DFT results

Q: What does ωB97X-D3(BJ) give for Mo(N(CH3)2)4 + Si2H6 → MoH(N(CH3)2)3 + CH3N(CH3)SiH2SiH3 (gas phase)?
A: The reacting Mo-N bond length in reactant 1 is 1.93 Å, the Mo–N Mayer bond order in the first reactant (reacting bond) is 0.96, the Hirshfeld charge q_Mo in reactant 1 is 0.64 e, the second reactant's reacting Si–H bond length is 1.49 Å, the MBO of the reacting Si–H bond in reactant 2 is 0.95 and the net atomic charge of the reacting Si in reactant 2 by Hirshfeld partitioning is 0.2 e.

Task: estimate the ωB97X-D3(BJ) result for the gas-phase ligand exchange Mo((CH3)3CN)2Cl2 + SiH3N(CH3)2 → Mo((CH3)3CN)2(N(CH3)2)Cl + SiH3Cl.
Answer: Mo-N bond length in the first product (bond formed by the reaction) 1.93 Å, Mayer bond index for the Mo-N bond formed in the first product 0.91, net atomic charge of Mo in the first product by Hirshfeld partitioning 0.72 e, new Si–Cl bond length in the second product 2.05 Å, BO_Mayer(Si–Cl) of the new bond in product 2 1.13 and Hirshfeld (stockholder) charge on the second product's Si atom 0.34 e

Q: What does ωB97X-D3(BJ) give for the gas-phase protolysis MoI4 + (CH3)3CNH2 → Mo((CH3)3CNH)I3 + HI?
A: The Mo-N bond length in the first product (bond formed by the reaction) is 1.86 Å, the Mayer bond index for the Mo-N bond formed in the first product is 1.27, the net atomic charge of Mo in the first product by Hirshfeld partitioning is 0.45 e, the new H–I bond length in the second product is 1.61 Å and the BO_Mayer(H–I) of the new bond in product 2 is 0.99.

Task: estimate the B3LYP-D4/C-PCM result for the transition state in the aqueous cleavage of the Mo-N bond of MoO2(OH)-NHMoO2OH (a cluster model of the oxidised surface of a nitride of Mo) by acid hydrolysis with H3O⁺ (3 further explicit waters, etchant at 1 mol/L, hydrolysis; at this point: Mo-N breaks).
Answer: interatomic distance r(Mo-N) for the bond to the departing group 2.889 Å and magnitude of the imaginary wavenumber 70 1/cm